Simulation summary

Within DFT-HSE06, ordered In0.5Al0.5BN2 (I-42m) is found to have a volume of 9 Å³/atom.
Ca2Ni6SnC (R-3m) (+1.2% biaxial strain in the (0001) plane) was studied in SevenNet-0 (machine-learned potential), where its energy relative to the unstrained cell equals 1.384 meV/atom and its mean in-plane stress, positive in tension equals 1.169 GPa.